Computed values

elementary step H2* → 2 H* on the Al/Ni-terminated (110) surface of NiAl bearing 4.3 preadsorbed N(CH3)2 per nm², 0.94 nm² cell by harmonic transition-state theory on rev-vdW-DF2 (remark: this method missed its lab check on clean surfaces' barriers; the barrier may be far too high, as the path may not begin at the reactant's lowest pose) => log10 kf(200 °C) in s⁻¹ 7.3, log10 kf(300 °C) in s⁻¹ 7.8, log10 kf(400 °C) in s⁻¹ 8.1, base-10 logarithm of the per-site reverse rate constant in s⁻¹ at 300 °C and unit coverages 4.3
polar orthorhombic HfO2 (space group 29) with cation-site Sr at 6.25% and compensating O vacancies on 3.12% of the O sublattice, (001) film at 0% biaxial strain, one quasi-random Hf30Sr2O62 cell, uniform polarization reversal with oxygen crossing the cation planes, through Pbcm by r2SCAN+rVV10 (remark: this method missed its lab check; real films switch at far lower fields) => intrinsic coercive field for forward switching, from the steepest slope of the energy path 18.2 MV/cm, intrinsic coercive field from the maximum slope of the switching path, backward 18.2 MV/cm
reaction WO2Cl2(g) + 3/8 (CH3)2NNH2(g) → W(s) + 3/4 CO2(g) + 3/8 N2(g) + 2 HCl(g) + 1/2 H2O(g) by RPBE//rev-vdW-DF2 (remark: this method missed its lab check, putting depositions too far uphill) => electronic energy of reaction 1.64 eV, Gibbs free energy change at 200 °C for gaseous reactants and products each at 1 bar 0.04 eV, Gibbs free energy change at 300 °C for gaseous reactants and products each at 1 bar -0.24 eV, Gibbs free energy change at 400 °C for gaseous reactants and products each at 1 bar -0.53 eV
bare Ta(110), ordered monolayer of the amine C6H7N (R-NH2 → RNH2*, R = phenyl), 4.35 molecules per nm², 2 per cell by BEEF-vdW on rev-vdW-DF2 geometries (remark: not checked against measurements; not every molecule is bonded to the surface; a ring has leant over, and binds through its carbons) => SAM formation energy per molecule vs the unfunctionalized surface and gas-phase precursor (negative if exothermic) -1.08 eV
pristine Ir(111), band of the symmetric C-H stretch of CH2 bonded to C and Ir (mixed with the antisymmetric C-H stretch of CH3 bonded to C; one mode per cell) at the reacting site before the step Et* + H* → C2H6 (earlier: C2H6 dissociates at a bond to H), 1.0 nm² cell by r2SCAN+rVV10 (remark: such values missed their lab check in r2SCAN+rVV10) => band position (harmonic approximation) 3010 cm-1, anharmonic frequency (Morse estimate) 2873 cm-1, harmonic frequency with H replaced by D 2188 cm-1
GaN(0001) with F:Ga(top) = 3:4, etch step *GaF2 + HCl(g) → *GaF2-Cl + H (on 1 N), where Cl is shared with Ga and Ga (HCl splitting its H-Cl bond), 1.05 nm² cell by RPBE//r2SCAN+rVV10 (remark: not checked against measurements; other bonds change too; the polar slab has an unscreened field) => E(product) − E(separated reactants) -0.27 eV
the reaction Cu(Me-amd)* → Cu(CH3NC(CH3)NCH2)* + H* on Al-terminated θ-CuAl2(001) precovered with 16.4 H per nm², 1.46 nm² cell, Me-amd: N,N'-dimethylacetamidinate by rev-vdW-DF2 (remark: the barrier may be too high, as the path starts above the reactants' lowest state; the surface itself rearranges; the layer rearranges into a higher form than its reference, and a lower one may exist; the search may have missed a lower arrangement of the layer; may include a further rebuilding of the surface) => C–H distance in the transition state, breaking bond 1.58 angstrom, magnitude of the TS imaginary frequency with the slab atoms held fixed 726 cm-1, q_Bader(ads) at the TS -2.82 e, ΔE_ZPE‡ for the forward reaction -0.20 eV
crystalline AlSb (F-43m) containing 6.25 Zn_Al impurities per hundred Al sites (1.1×10²¹ cm⁻³), periodic array of neutral dopants, at the undoped r2SCAN+rVV10 lattice, no spin-orbit coupling by r²SCAN (remark: not checked against measurements) => doped-to-undoped band velocity ratio at the Fermi surface, corrected for supercell band folding 1.01, retained spectral weight (unfolded band, Fermi surface) 84 %, contribution of zinc orbitals to the band on the Fermi surface (FS) 3.4 %, contribution of the replaced host atom to the band at the Fermi surface before doping 0.9 %
4H-silicon carbide, vanadium on the Si site neighboring a vacant C site, 4H polytype, charge -2, spin 1/2, on the hexagonal site of C and the quasi-cubic site of Si, about Cs symmetry, nucleus: V with 3 C at 2.12 to 2.26 Å and 3 Si at 2.49 to 2.59 Å, part of the defect and with the most spin by HSE (remark: transition-metal guests' couplings missed their lab check; the orbital term is left out, and may be large) => principal ⁵¹V hyperfine coupling constant of smallest magnitude -18.1 MHz, middle ⁵¹V HFC tensor eigenvalue (sorted by absolute value) -31.5 MHz, ⁵¹V principal hyperfine parameter Aii of greatest magnitude -236 MHz, core part of the ⁵¹V Fermi-contact hyperfine constant AFC -291 MHz
amorphous In-Ga-Zn oxide (In:Ga:Zn = 4:2:3), O atom (bonded to 2 In and 1 Zn; 3.70 Å from the defect) at an O vacancy (charge +2; the missing O was bonded to 4 In; nearest metals In at 2.3 Å, In at 2.5 Å, In at 2.6 Å, Zn at 3.2 Å and In at 3.4 Å) by LAK on r2SCAN geometries (remark: such values missed their lab check; a learned potential made the glass) => ¹⁷O quadrupole coupling C_Q (eQV_zz/h) 4.56 MHz
monoclinic ZrO2 (P21/c), F on O's site next to F on O's site, charge +1, spin 1/2, on the O site with 3 Zr at a mean 2.09 Å and the O site with 3 Zr at a mean 2.09 Å, about C1 symmetry, nucleus: Zr with 7 O at 2.05 to 2.25 Å, 3.34 Å from the atom with the most spin by r2SCAN on HSE06 geometries (remark: not checked against measurements) => ⁹¹Zr quadrupole coupling constant CQ -29.2 MHz
bare (111) slab of bixbyite-phase In2O3, Cl atom (in Cl3Ti; bonded to Ti, and to In of the surface) of reacted TiCl4 (split into Cl3Ti (on In and O) and Cl (on In)), coverage 0.56 per nm² by HSE06 ΔSCF on r2SCAN+rVV10 geometries (remark: not checked against measurements; other products may be lower) => ΔBE(Cl 2p3/2) vs. Cl bonded to Ti in TiCl4(g) -2.21 eV
gas-phase protolysis Ir(MeCp)(chd) + HBr → Ir(chd)Br + MeCpH, MeCpH: 1-methylcyclopentadiene, chd: 1,3-cyclohexadiene by ωB97X-D3(BJ) => entropy change from separated reactants to the transition state on the singlet potential energy surface at 298 K and 1 bar -149.7 J/(mol K), ZPE(TS) − ΣZPE(isolated reactants) for the singlet path 9.0 kJ mol⁻¹
*RuF5 → *RuF4 + *F on NH*-precovered Ru(0001), 7.9 NH* nm⁻², 1.02 nm² cell by rev-vdW-DF2 (remark: this method missed its lab check on clean surfaces' barriers; the layer rearranges into a higher form than its reference, and a lower one may exist) => reaction barrier measured from the adsorbed reactant 0.62 eV, ETS − E(gas-phase reactant) -3.58 eV, change in apparent activation energy relative to the clean surface, both measured from the gas phase 0.57 eV
reaction Mo((CH3)3CN)2Cl2* → Mo(CH3C(CH2)(CH3)N)((CH3)3CN)Cl2* + H* on Mo(110) precovered with 11.4 O per nm², 1.75 nm² cell by rev-vdW-DF2 (remark: this method missed its lab check on clean surfaces' barriers; the layer has a lower arrangement that the search missed; the barrier may be too high, as the path starts above the reactants' lowest state; the layer rearranges into a higher form than its reference, and a lower one may exist) => ETS − E(gas-phase reactant) -0.42 eV, change in apparent activation energy relative to the clean surface, both measured from the gas phase 4.42 eV
PtCl2(CO)2 + Al(C2H5)3 → Pt(C2H5)Cl(CO)2 + Al(C2H5)2Cl (gas-phase ligand exchange) by PBE0-D3(BJ)//ωB97X-D3(BJ) (remark: not checked against measurements) => enthalpy change of the reaction at 298 K -120.6 kJ mol⁻¹
gas-phase ion-pair formation e⁻ + Nb(SiMe3)F4 → Nb(SiMe3)F3⁺ (rearranged) + F⁻ + e⁻ by B2GP-PLYP-D3(BJ)//ωB97X-D3(BJ) (remark: not checked against measurements; a ground state's spin is unsure) => thermochemical threshold Eth(0 K) 9.08 eV
single adatom of Ta on a one-layer-thick MoSe2 sheet by HSE06//r2SCAN+rVV10 (remark: the same calculation in r2SCAN+rVV10 missed its lab check on barriers; the adatom is metastable, as it's lower once it enters or rearranges the surface; it may sink or react before it hops) => ΔE_hop, easy direction 0.714 eV
gaseous Mg(OEt)2, name: diethoxomagnesium by G0W0@ωB97X-D3(BJ)//ωB97X-D3(BJ) => negative of the energy of occupied level 1 relative to vacuum, counted from the highest, degenerate levels grouped 9.8 eV
zinc blende gallium arsenide, O–Si complex (O_As–Si_As), charge -1, spin 1/2, about C1 symmetry, nucleus: As with 4 Ga at 2.44 to 2.46 Å, 2.46 Å from the atom with the most spin by r2SCAN on HSE06 geometries (remark: this charge is never the stable one; the isotropic part lacks core polarization; in a test radical the isotropic part was over 25% off the all-electron value) => ⁷⁵As isotropic hfcc 98.7 MHz, ⁷⁵As dipolar hyperfine coupling A_dip (A∥ = A_iso + 2A_dip) 15.7 MHz
the gas-phase ligand exchange Ti(CH3)Cl3 + AlCl3 → TiCl4 + Al(CH3)Cl2 by transition-state theory with Eckart tunneling on CCSD(T)//ωB97X-D3(BJ) (remark: not checked against measurements; overstated, as the saddle lies below the reactants; its basis overbinds saddles with such heavy atoms, so the barrier is probably too low) => log10(k∞/cm³ molecule⁻¹ s⁻¹) at 100 °C -15.6, log10(k∞/cm³ molecule⁻¹ s⁻¹) at 200 °C -15.5, log10(k∞/cm³ molecule⁻¹ s⁻¹) at 300 °C -15.4, log10(k∞/cm³ molecule⁻¹ s⁻¹) at 400 °C -15.3
zirconium silicate (ZrSiO4) (I41/amd), N–P complex (N_O–P_Si), charge +1, spin 1/2, about Cs symmetry, nucleus: O with 1 Si at 1.63 Å and 2 Zr at 2.12 to 2.32 Å, 2.82 Å from the atom with the most spin, mean of 2 alike by HSE => isotropic ¹⁷O HFCC -7.07 MHz, ¹⁷O dipolar hyperfine coupling T (A∥ = a_iso + 2T) -4.04 MHz, integrated spin magnetization in the atom's Voronoi volume 0.022 electrons, integrated s spin density inside the atomic PAW sphere 0.001 electrons, local p-channel spin population (PAW-sphere projection) 0.019 electrons
wurtzite Al0.67Sc0.33N(0001) thin-film capacitor with its top and bottom Mo(110) electrodes shorted together, 8 cation planes thick, ordered alloy with zigzag chains of the rarer cation, bcc Mo strained to fit the film, abrupt single-domain model, polarized from bottom to top, with one N vacancy in the outermost layer at the top interface, one per 83 Å², neutral cell by PBEsol with a finer k-mesh on r2SCAN+rVV10 geometries (remark: not checked against measurements) => uncorrected vacancy formation energy referenced to N2 at 0 K 2.93 eV
polar orthorhombic ZrO2 (space group 29) with cation-site Nd at 6.25% and compensating O vacancies on 1.56% of the O sublattice, (001) film at 0% biaxial strain, one quasi-random Zr30Nd2O63 cell by LDA (remark: not checked against measurements; 4f levels left out) => calculated bandgap energy (counting any defect levels) 3.30 eV